DFT results

RPBE ΔSCF on r2SCAN+rVV10 geometries predicts that a surface Si atom (bonded to Si and 4 Ti, and to B of the adsorbate; 0.2 Å below the adsorbate-free surface's top heavy atom) beside intact adsorbed BMe3 on clean (001) face of TiSi2 in the C54 structure (coverage 0.64 per nm²) (remark: its lab check passed, but had no case like this; the thin slab distorts; the surface is metastable, as it has a lower form; a bond of the surface opens) has an EB(Si 2p3/2) (EF = 0, calibrated to one experimental line) of 98.94 eV and a Si 2p3/2 relative binding energy (substrate line set to zero) of -0.14 eV.
HSE06 gives V_As near the interface of coherently strained In0.5Ga0.5P on GaAs(001) (4.9 Å into the GaAs from interface 1, at a site bonded to 4 Ga) (remark: one site in one model; the defect moves or rebonds away from this site; not converged with the cell's size; this method missed its lab check; includes rebonding) a ΔQ (-1/-3) of 21.2 amu^½ Å.
LAK on r2SCAN geometries predicts that an In atom (bonded to 6 O; 3.75 Å from the defect) at an O vacancy (charge 0; the missing O was bonded to 3 In and 2 Zn; nearest metals In at 1.5 Å, In at 2.3 Å, In at 2.4 Å, Zn at 2.4 Å and Zn at 2.5 Å) in amorphous 4:1:1 indium-gallium-zinc oxide (remark: such values missed their lab check, which had only other elements; a learned potential made the glass) has a ¹¹⁵In quadrupolar coupling constant C_Q of 136 MHz.
PBEsol on r2SCAN geometries gives Os dissolved in orthorhombic RhSi (rhodium silicide) (Pnma, #62) (rich limits set by the pure elements or spontaneous vacancies, ignoring other compounds) (remark: not checked against measurements) an activation energy for interstitial diffusion at equilibrium under Rh-rich conditions, referenced to the most stable site of 4.26 eV and an activation energy for interstitial diffusion at equilibrium under Si-rich conditions, referenced to the most stable site of 6.03 eV.
PBEsol ΔSCF on r2SCAN+rVV10 geometries gives a C atom (bonded to 3 H, and to 2 Mo of the surface) of intact adsorbed AlHMe2 on bare (110)-oriented molybdenum surface (coverage 0.89 per nm²) (remark: not checked against measurements; partly dissociated, with a bond stretched by over 18%; at best metastable, as a reacted form is lower) a core-level C 1s binding-energy shift (relative to C bonded to 3 H and Al in gaseous AlHMe2, after adding the adsorbate-free surface's work function) of -0.84 eV.
HSE06 gives missing O atom near the interface of amorphous La2O3 with amorphous SiO2 (0.1 Å into the amorphous SiO2 from interface 2, at a site bonded to 2 La + 1 Si) (remark: one site in one model; shallow levels aren't counted; a nearby site is lower; a lower state of another sort isn't counted; includes a wider rearrangement of the stack) a thermodynamically stable charge state with EF at the valence band maximum of amorphous La2O3 of 2 e and a most stable charge state when EF lies at the CBM of a-La2O3 of 0.00 e.
harmonic transition-state theory on optB88-vdW//rev-vdW-DF2 predicts that the elementary step Al(CH3)3I* → Al(CH3)2I* + CH3* over Al/Cu-terminated η2-CuAl(001) with lattice axes ordered b < c < a (remark: the same calculation in rev-vdW-DF2 missed its lab check on barriers) has a 200 °C forward rate constant, log10(k/s⁻¹) of 9.9, a 300 °C forward rate constant, log10(k/s⁻¹) of 10.5, a 400 °C forward rate constant, log10(k/s⁻¹) of 10.9 and a log10 of the reverse rate coefficient in s⁻¹ per surface site at 300 °C, for unit coverages of the reacting species of 3.9.
B3LYP-D4/C-PCM gives the intermediate in the aqueous cleavage of the Si-N bond of Si(OH)3-NHSiH3 (a cluster model of silicon nitride) by water (6 further explicit waters, in pure water, associative path; at this point: adduct) a Si–N_LG distance (LG: leaving group) of 1.984 Å.